## amorphous phase of In-Ga-Zn-O with 5:1:6 cation stoichiometry, random O atom, defectless
LAK with a full core hole on r2SCAN geometries results
remark: such values missed their lab check; a learned potential made the glass
mean O K-edge absorption centroid energy of the 5 O atoms bonded to 3 In and 1 Zn (window 528–548 eV, broadening 1 eV, energy scale calibrated to the measured peak of ZnO): 538.24 eV
mean O K-edge absorption centroid energy of the 5 O atoms bonded to 1 In and 3 Zn (window 528–548 eV, broadening 1 eV, energy scale calibrated to the measured peak of ZnO): 538.55 eV

## amorphous In-Ga-Zn oxide (In:Ga:Zn = 3:1:2), hydroxyl's O at interstitial H (charge +1)
r2SCAN with half a core hole results
remark: such values missed their lab check; a learned potential made the glass; some sites include a lasting rearrangement of the glass
center of gravity of the O K-edge absorption from 528 to 548 eV (mean of 16 sites, 1 eV broadening, energy scale calibrated to the measured ZnO peak): 539.98 eV
lowest of 16 site-resolved oxygen K-edge absorption centroids (taken from 528 to 548 eV, spectra broadened by 1 eV and calibrated to the experimental ZnO peak): 539.21 eV
centre of gravity of the oxygen K-edge X-ray absorption from 528 to 548 eV, with 1 eV broadening and the energy scale set by the measured ZnO peak, largest of 16 site values: 540.43 eV
1σ scatter in the centre of gravity of the oxygen K-edge absorption among 16 sites: 0.28 eV
mean O K-edge absorption centroid energy of the 6 O atoms bonded to 2 In and 1 Zn (window 528–548 eV, broadening 1 eV, energy scale calibrated to the measured peak of ZnO): 540.02 eV
centre of gravity of the oxygen K-edge absorption spectrum over 528–548 eV, with 1 eV broadening and calibration to the measured peak of ZnO, averaged across the 3 sites with 3 In as bonded neighbours: 539.80 eV